DFT results

Ta4C2SbAs (space group P-6m2) was studied in DFT (PBEsol), where its N(E) within ~0.4 eV of EF equals 0.371 states/eV per atom.
The neutral point defect V_Au (site 1 of 2) in Au2 Ba6 Ir1 Pt1 (space group R3) (30-atom supercell, referenced to the pure elements) was studied in PET-OMAD-S (machine-learned potential), where its ΔEf equals 0.96 eV.